Calculated properties

Task: estimate the r2SCAN result for the boron interstitial in platinum dialuminide (space group Fm$\bar{3}$m, #225) (B_Pt plus the kicked-out Pt atom, p_B$_{2}$H$_{6}$ = p_H$_{2}$ = 1 bar, competing compounds not considered) (remark: not checked against measurements; the lowest interstitial has a host atom off its site, which may take a high barrier to reach; in the undisturbed crystal it would dissolve less, bind to vacancies much more strongly and perhaps move faster; beyond the dilute limit, so only a formal value).
Answer: log10 of the solubility in B atoms per host atom (800 °C) -0.4